Formula  System  Functional  Saddle-point imaginary-mode frequency (lower bound) [1/cm]
α-cristobalite SiO2(101) with 4.9 single silanols per nm²  reaction O-Ga(NMe2)2* + H2O → O-Ga(NMe2)(OH)* + HNMe2 (co-reactant's ligand exchange; following O-H* + Ga(NMe2)3 → O-Ga(NMe2)2* + HNMe2; the grafted Ga is bonded to one O and one OH of the surface), 1.63 nm² cell  r²SCAN+rVV10  433